Computed values

[AM05] TaIrGe (space group F-43m): formation enthalpy = -0.57 eV/atom
[MS2] Zn6Se5S (space group P31m) (remark: doubtful: it includes the strain energy of another functional's geometry): formation enthalpy = -0.67 eV/atom